DFT results

We ran B2GP-PLYP-D3(BJ)//ωB97X-D3(BJ) on the dissociative attachment process e + SnCl(NH2) → Cl⁻ + Sn(NH2) in the gas phase (remark: not checked against measurements) and found that its thermochemical threshold at 0 K is 0.57 eV.